BaCoIn3 (Pm-3m) by r2SCAN => C$_{11}$ 133 GPa, C$_{12}$ 14.7 GPa, C$_{44}$ 23.7 GPa
Sc6SnAs2S3 (C2/m) by r2SCAN => C$_{46}$ -12.0 GPa
BiCr$_2$IrO$_8$ (Cmmm) by r2SCAN+U => C$_{44}$ 119 GPa, C$_{55}$ 104 GPa, C$_{66}$ 35.6 GPa
Pt$_2$SnSb$_3$ (Pm) by r2SCAN => C$_{46}$ -2.3 GPa